r2SCANh predicts that Mg3WO6 in P21/c has a volume per atom of 10.1 Å^3/atom.
r²SCAN predicts that the (11-22) facet of hexagonal LiSrAl2N3 in P6_3/mmc, no. 194 has a γ_surf of 0.56 J m⁻².
r2SCAN, against HSE06's band edges predicts that Cu incorporated on the Zn sublattice in orthorhombic ZnGaPS in Pmn2_1, no. 31 has an energy separation between the deepest defect level and the nearest band edge of 0.62 eV and a Cu acceptor transition level relative to the VBM of 0.62 eV.
r2SCAN+U gives the (010) facet of orthorhombic vanadium(II) oxide in Pmmn, no. 59 (on: cation) a H adsorption energy at a metal or metalloid cation site of 0.04 eV, an OH adsorption energy at a metal or metalloid cation site of -1.13 eV and an adsorption energy of H minus that of OH, both on a metal or metalloid ion of 1.17 eV.
r2SCAN+rVV10 gives the (001) facet of monoclinic Cs3Cu8Sb4 in C2/m, no. 12 a work function Φ of 2.38 eV.
HSE gives orthorhombic Sr3SnH2 in Cmcm, no. 63 a calculated band-gap energy of 0.56 eV.
HSEsol gives triclinic Bi2Sb2F15 in P1, no. 1 a volume per atom of 16.5 Å^3/atom.
LDA predicts that orthorhombic TiNbB4 in Pmmm, no. 47 has a density of 5.95 g/cm^3, a formation energy with respect to competing phases of -3 meV/atom and an electronic DOS g(E_F) of 0.24 per eV per atom.